DFT results

An added Sb atom (bonded to 1 O at 2.02 Å and 2 Si at 2.61 to 2.62 Å; 0.1 Å into the Si from the interface) at a Si dangling bond (backed by two Si and one O) with Sb in place of the Si (charge 0; 0.1 Å into the Si from the interface) in a stack of HfO2-on-silicon system with (001) substrate orientation was studied in DFT-HSE06 (remark: one small model of the interface), where its net charge on Sb from ground-state IAO population analysis equals 0.61 e.